Calculated properties

At the r2SCAN meta-GGA level, La3Ag4In2 in C2/m shows a mean Bader charge on lanthanum atoms of 1.43 e, a mean Bader charge on silver atoms of -0.82 e and a mean Bader charge on indium atoms of -0.51 e.

At the r2SCAN meta-GGA level, SrIr₄P₃ in P4/mmm shows a mean Bader charge on strontium atoms of 1.46 e, a mean Bader charge on iridium atoms of -0.31 e and a mean Bader charge on phosphorus atoms of -0.07 e.

According to r2SCAN meta-GGA, FeAl₂Se₄ in I4̄ has a mean Bader charge on iron atoms of 0.98 e, a mean Bader charge on aluminum atoms of 2.22 e and a mean Bader charge on selenium atoms of -1.35 e.

At the r2SCAN meta-GGA level, ScHf₂Sn in Cmcm shows a mean Bader charge on scandium atoms of 1.49 e, a mean Bader charge on hafnium atoms of 0.25 e and a mean Bader charge on tin atoms of -1.98 e.

At the r2SCAN meta-GGA level, Co₂Pt₃Cu in P4/mmm shows a mean Bader charge on cobalt atoms of 0.61 e, a mean Bader charge on platinum atoms of -0.52 e and a mean Bader charge on copper atoms of 0.36 e.

According to r2SCAN meta-GGA, Zr₃AuP in Cmcm has a mean Bader charge on zirconium atoms of 1.42 e, a mean Bader charge on gold atoms of -2.16 e and a mean Bader charge on phosphorus atoms of -2.10 e.

At the r2SCAN meta-GGA level, Mg3IrIn in P21/m shows a mean Bader charge on magnesium atoms of 1.51 e, a mean Bader charge on iridium atoms of -3.83 e and a mean Bader charge on indium atoms of -0.70 e.

At the r²SCAN+rVV10 level, Pd(AsF₆)Cl in P1 shows a mean Bader charge on palladium atoms of 1.00 e, a mean Bader charge on arsenic atoms of 3.25 e, a mean Bader charge on chlorine atoms of -0.26 e and a mean Bader charge on fluorine atoms of -0.66 e.

According to r2SCAN meta-GGA, Y5TaRu6 in Immm has a mean Bader charge on yttrium atoms of 1.51 e, a mean Bader charge on tantalum atoms of 1.13 e and a mean Bader charge on ruthenium atoms of -1.45 e.

According to r2SCAN meta-GGA, BiMgF₅ in P2₁/c has a mean Bader charge on bismuth atoms of 2.27 e, a mean Bader charge on magnesium atoms of 1.80 e and a mean Bader charge on fluorine atoms of -0.81 e.

According to r2SCAN meta-GGA, Ti₄ZnN₂ in Cmcm has a mean Bader charge on titanium atoms of 1.35 e, a mean Bader charge on zinc atoms of -1.56 e and a mean Bader charge on nitrogen atoms of -1.91 e.

According to r²SCAN+rVV10, BaSr₂PbS₄ in Imma has a mean Bader charge on barium atoms of 1.45 e, a mean Bader charge on strontium atoms of 1.52 e, a mean Bader charge on lead atoms of 1.05 e and a mean Bader charge on sulfur atoms of -1.39 e.

According to r2SCAN meta-GGA, Y₄Ru₂Cu in R3̄m has a mean Bader charge on yttrium atoms of 1.42 e, a mean Bader charge on ruthenium atoms of -2.35 e and a mean Bader charge on copper atoms of -0.99 e.

According to r²SCAN+rVV10, CaCoSi in P4/nmm has a mean Bader charge on calcium atoms of 1.28 e, a mean Bader charge on cobalt atoms of -0.62 e and a mean Bader charge on silicon atoms of -0.66 e.

According to r²SCAN+rVV10, BaHgSe2 in Pmc21 has a mean Bader charge on barium atoms of 1.47 e, a mean Bader charge on mercury atoms of 0.34 e and a mean Bader charge on selenium atoms of -0.90 e.

At the r2SCAN meta-GGA level, Y₂Fe₃Si₅ in Ibam shows a mean Bader charge on yttrium atoms of 1.66 e, a mean Bader charge on iron atoms of -0.40 e and a mean Bader charge on silicon atoms of -0.42 e.

At the r²SCAN+rVV10 level, Y₄SnTe₃ in I4/mmm shows a mean Bader charge on yttrium atoms of 1.66 e, a mean Bader charge on tin atoms of -2.02 e and a mean Bader charge on tellurium atoms of -1.54 e.

At the r²SCAN+rVV10 level, AcIBr₂ in Cmcm shows a mean Bader charge on actinium atoms of 2.15 e, a mean Bader charge on iodine atoms of -0.68 e and a mean Bader charge on bromine atoms of -0.74 e.

According to r2SCAN meta-GGA, K₅AlW₆O₂₂ in C2 has a mean Bader charge on potassium atoms of 0.89 e, a mean Bader charge on aluminum atoms of 2.58 e, a mean Bader charge on tungsten atoms of 3.04 e and a mean Bader charge on oxygen atoms of -1.15 e.

According to r²SCAN+rVV10, C₄H₈N₁₀O₄ in P2₁/c has a mean Bader charge on carbon atoms of 1.74 e, a mean Bader charge on hydrogen atoms of 0.55 e, a mean Bader charge on oxygen atoms of -1.27 e and a mean Bader charge on nitrogen atoms of -0.63 e.

According to r²SCAN+rVV10, Ag₂SnTe₃ in Imm2 has a mean Bader charge on silver atoms of 0.13 e, a mean Bader charge on tin atoms of 0.78 e and a mean Bader charge on tellurium atoms of -0.35 e.

According to r2SCAN meta-GGA, Sc₂Nb₄Zn₃C₃ in C2/c has a mean Bader charge on scandium atoms of 1.62 e, a mean Bader charge on niobium atoms of 1.20 e, a mean Bader charge on zinc atoms of -0.75 e and a mean Bader charge on carbon atoms of -1.93 e.

According to r2SCAN meta-GGA, Nd₃Cu₄Ge₄ in Immm has a mean Bader charge on neodymium atoms of 1.50 e, a mean Bader charge on copper atoms of -0.21 e and a mean Bader charge on germanium atoms of -0.91 e.

At the r²SCAN+rVV10 level, Rb2U2TiSe6 in C2/m shows a mean Bader charge on rubidium atoms of 0.81 e, a mean Bader charge on uranium atoms of 1.91 e, a mean Bader charge on titanium atoms of 1.58 e and a mean Bader charge on selenium atoms of -1.17 e.

At the r²SCAN+rVV10 level, TeSe2O6 in R3 shows a mean Bader charge on tellurium atoms of 2.55 e, a mean Bader charge on selenium atoms of 2.08 e and a mean Bader charge on oxygen atoms of -1.12 e.

According to r2SCAN meta-GGA, LuNiGa₂ in Cmcm has a mean Bader charge on lutetium atoms of 1.58 e, a mean Bader charge on nickel atoms of -0.88 e and a mean Bader charge on gallium atoms of -0.35 e.

According to r2SCAN meta-GGA, Ca₂TaNbN₄ in P2/m has a mean Bader charge on calcium atoms of 1.38 e, a mean Bader charge on tantalum atoms of 2.36 e, a mean Bader charge on niobium atoms of 2.10 e and a mean Bader charge on nitrogen atoms of -1.80 e.

At the r2SCAN meta-GGA level, Sc3NiRu2Ga3 in P-62m shows a mean Bader charge on scandium atoms of 1.53 e, a mean Bader charge on nickel atoms of -0.92 e, a mean Bader charge on ruthenium atoms of -1.56 e and a mean Bader charge on gallium atoms of -0.18 e.

According to r2SCAN meta-GGA, SrPdAg in Cmcm has a mean Bader charge on strontium atoms of 1.32 e, a mean Bader charge on palladium atoms of -0.94 e and a mean Bader charge on silver atoms of -0.38 e.

According to r²SCAN+rVV10, PbB₂Br₈ in C2/c has a mean Bader charge on lead atoms of 1.23 e, a mean Bader charge on boron atoms of 1.51 e and a mean Bader charge on bromine atoms of -0.53 e.

According to r²SCAN+U, Na₄FeO₃ in Cc has a mean Bader charge on sodium atoms of 0.84 e, a mean Bader charge on iron atoms of 1.09 e and a mean Bader charge on oxygen atoms of -1.48 e.

According to r²SCAN+rVV10, La4AsPS2 in P2/m has a mean Bader charge on lanthanum atoms of 1.64 e, a mean Bader charge on arsenic atoms of -1.75 e, a mean Bader charge on phosphorus atoms of -1.83 e and a mean Bader charge on sulfur atoms of -1.49 e.